First-principles data

Nb4Sn3 (space group I4/mmm), neutral Sn vacancy (14-fold site), 35-atom cell; GGA-PBEsol; density of states within about 0.4 eV of the Fermi energy: 0.628 states/eV per atom
orthorhombic zirconium palladium phosphide Zr3Pd4P4 (space group Immm, No. 71), V_P⁰ (8-fold site), 33 atoms/cell; GGA-PBEsol; density of states within about 0.4 eV of the Fermi energy: 0.435 states/eV per atom
YIn3Te4 (space group R-3m), neutral In interstitial, 32-atom cell; DFT-LDA; density of states within about 0.4 eV of the Fermi energy: 0.337 states/eV per atom
tetragonal TaPt intermetallic (space group P4/nmm, No. 129), Ta_Pt⁰, 32 atoms/cell; r2SCAN+SOC; density of states within about 0.4 eV of the Fermi energy: 0.568 states/eV per atom
tetragonal CNNbTi (space group I41md, No. 109), Ta_Nb, 1/8 substitution; r²SCAN; density of states within about 0.4 eV of the Fermi energy: 0.328 states/eV per atom
rhombohedral Mg3Rh3In intermetallic (space group R-3m, No. 166), In_Mg⁰, 28 atoms/cell; GGA-PBEsol; density of states within about 0.4 eV of the Fermi energy: 0.282 states/eV per atom
tetragonal RhPtGa4 intermetallic (space group P4/mmm, No. 123), Pt_Rh⁰, 48 atoms/cell; optPBE-vdW (remark: doubtful); density of states within about 0.4 eV of the Fermi energy: 0.446 states/eV per atom
tetragonal Au2AgSn intermetallic (space group P4/mmm, No. 123), Au_Ag⁰, 32 atoms/cell; r²SCAN; density of states within about 0.4 eV of the Fermi energy: 0.285 states/eV per atom
Sc5Ga3 (space group C2/m); BLYP; density of states within about 0.4 eV of the Fermi energy: 0.974 states/eV per atom
YZr2Ga9 (space group P4/mmm); r2SCAN+SOC (remark: doubtful); density of states within about 0.4 eV of the Fermi energy: 0.362 states/eV per atom
cubic calcium indium oxide CaIn5O8 (space group F-43m, No. 216), Pb_In (4-fold site), 1/20 substitution; GGA-PBEsol; density of states within about 0.4 eV of the Fermi energy: 0.075 states/eV per atom
tetragonal Zr2AgIn intermetallic (space group I4/mmm, No. 139), V_In⁰, 32 atoms/cell; r²SCAN; density of states within about 0.4 eV of the Fermi energy: 0.955 states/eV per atom
triclinic nickel vanadium sulfide NiV2S4 (space group P-1, No. 2), Cd_V, 1/10 substitution; optB88-vdW; density of states within about 0.4 eV of the Fermi energy: 0.720 states/eV per atom
trigonal C7GeSi7Sn (space group P3m1, No. 156), Ga_Si (site 4 of 7), 1/21 substitution; r2SCAN-L; density of states within about 0.4 eV of the Fermi energy: 0.068 states/eV per atom
tetragonal Co3Pd intermetallic (space group P4/mmm, No. 123); r2SCAN+rVV10; density of states within about 0.4 eV of the Fermi energy: 0.790 states/eV per atom; spin polarisation in the vicinity of the Fermi level: -64.53 %; largest on-site spin moment: 2.077 Bohr magnetons
rock-salt SSc (space group Fm-3m, No. 225), Ge_Sc, 1/16 substitution; GGA-PBEsol; density of states within about 0.4 eV of the Fermi energy: 0.486 states/eV per atom
Ti4Pd4Au3 (space group I4/mmm); DFT-LDA; density of states within about 0.4 eV of the Fermi energy: 0.738 states/eV per atom
cubic V6MnIn intermetallic (space group Pm-3, No. 200); HSE12s; density of states within about 0.4 eV of the Fermi energy: 0.809 states/eV per atom
tetragonal CaMg2Au3 intermetallic (space group P4/mmm, No. 123); r²SCAN; density of states within about 0.4 eV of the Fermi energy: 0.356 states/eV per atom; Hill-averaged shear modulus GH: 34.61 GPa; Hill-averaged Young's modulus: 90.24 GPa; C11: 103.7 GPa; C12: 54.97 GPa; C13: 61.56 GPa
orthorhombic hafnium cobalt silicide HfCoSi (space group Pnma, No. 62), W_Hf, 1/8 substitution; r2SCAN+SOC; density of states within about 0.4 eV of the Fermi energy: 0.578 states/eV per atom
TaNbRu (space group Fmm2); vdW-DF3-opt2 (remark: doubtful: the average over energy may be far from the value at the Fermi level itself, and can even change the other way); density of states within about 0.4 eV of the Fermi energy: 0.867 states/eV per atom
hexagonal CSb2Ti6 (space group P-62m, No. 189); GGA-PBEsol; density of states within about 0.4 eV of the Fermi energy: 0.877 states/eV per atom
Hf2Se3Te (space group P3m1), Sb substituting for Te (site 1 of 2), 1 in 8; optB88-vdW; density of states within about 0.4 eV of the Fermi energy: 0.198 states/eV per atom
tetragonal Pd6NiCu intermetallic (space group P4/mmm, No. 123), Fe_Ni, 1/4 substitution; GGA-PBEsol; density of states within about 0.4 eV of the Fermi energy: 1.272 states/eV per atom; spin polarisation in the vicinity of the Fermi level: -22.60 %; total spin magnetic moment of the cell: 8.301 Bohr magnetons; largest on-site spin moment: 3.308 Bohr magnetons